When an isolated slab with 8 metal-atom layers built from bulk ferroelectric Pca21 Hf₀.₅Zr₀.₅O₂ in the (011) orientation (polar axis along c, alternating Hf and Zr planes, 3 HCl adsorbed per 37 Å² surface cell on each side) is calculated with PBEsol on r2SCAN+rVV10 geometries (remark: not checked against measurements), the bulk energy difference ΔE, parent phase minus monoclinic (P21/c) phase is 55.2 meV per cation.
When an unsupported (101) nanosheet comprising 3 cationic layers of t-ZrO₂ (P42/nmc) (indexed with a = 3.6 Å, b = 3.6 Å, c = 5.2 Å, 4 × (O → 2 F) per 45 Å² surface cell on each side) is calculated with PBEsol on r2SCAN+rVV10 geometries (remark: not checked against measurements), the bulk energy difference ΔE, parent phase minus monoclinic (P21/c) phase is 78.7 meV per cation.